crystal & system & theory & remark & result \\
\hline
freestanding (001)-oriented ZrO2 thin film 6 cation layers thick, cut from the ferroelectric orthorhombic Pca2_1 phase & polar c axis, +1.5% in-plane biaxial strain, 1 OH⁻ on the P+ face and 1 H⁺ on the P− face per 27 Å² & one-shot HSE06 on r2SCAN+rVV10 orbitals and geometries & not checked against measurements; rough, as the bare film leaves this phase & adsorption energy ΔE_ads of H2O on the bare slab, normalized per pair of surface charges added (negative if stabilizing) -0.450 eV \\
6-cation-layer free-standing (0001) slab of hexagonal wurtzite ZnO (P63mc) & 2×2 in-plane supercell, A = 36 Å², 1 OH⁻ added to the positive termination and an equal number of H⁺ to the negative one & r2SCAN+rVV10 & not checked against measurements; unsure, as the film's gap is nearly or fully closed in r2SCAN+rVV10; includes the effect of the field from its faces' net charge; the bare film is only metastable & adsorption energy ΔE_ads of H2O on the bare slab, normalized per pair of surface charges added (negative if stabilizing) -3.634 eV \\
freestanding (010)-oriented nonpolar Pbcn Hf0.5Zr0.5O2 thin film with a thickness of 6 cation layers & cations ordered in alternating Hf and Zr planes, 1 H2O added to each face of the 26 Å² surface cell, Miller indices for a 4.9 × 5.7 × 5.2 Å cell & one-shot HSE06 on r2SCAN+rVV10 orbitals and geometries & the same calculation in r2SCAN+rVV10 missed its lab check; the bare film is only metastable; it may have no barrier to the lower form; only metastable & adsorption energy per H2O relative to the bare film (negative if favorable) -1.161 eV \\
T-phase (P42/nmc) HfO2 (001) film with 6 layers of metal ions and vacuum on both sides & indexing cell 3.6 Å × 3.6 Å × 5.2 Å, HF uptake of 2 per 25 Å² per side & r2SCAN+rVV10 & not checked against measurements; the bare film is only metastable; it may have no barrier to the lower form; only metastable & adsorption energy per HF relative to the bare film (negative if favorable) -1.842 eV \\
a free-standing (0001) film of 6 cation layers cut from wurtzite (P63mc) AlN & 2×2 cell, with 4 × (OH⁻ added on the positive face and H⁺ added on the negative face) per 33 Å² cell & r2SCAN+rVV10 & not checked against measurements; unsure, as the film's gap is nearly or fully closed in r2SCAN+rVV10; includes the effect of the field from its faces' net charge; the bare film is only metastable & adsorption energy ΔE_ads of H2O on the bare slab, normalized per pair of surface charges added (negative if stabilizing) -4.402 eV \\
substrate-free film of 10 cation planes cut parallel to (110) from a halite-type GaN crystal (Fm-3m) & double-sided adsorption, 3 H2O per side per (2×2) cell of 50 Å² & r2SCAN+rVV10 & this method missed its lab check; the film's outer layers changed phase; the bare film is only metastable & adsorption energy per H2O relative to the bare film (negative if favorable) -3.768 eV \\